formula & space group & theory & DOS within ~0.4 eV of EF [states/eV per atom] \\
\hline
Au₂NiCd₃ & P4/mmm & SCAN & 0.374 \\